First-principles data

cubic CaAg₃ (space group Pm-3m, cubic)
functional: GGA-PBEsol
density: 7.654 g/cm³
mean distance to the nearest neighbour: 3.033 Å
lattice constant a: 4.289 Å
mean distance from Ca to its 12 nearest neighbours: 3.033 Å
mean distance from Ag to its 12 nearest neighbours: 3.033 Å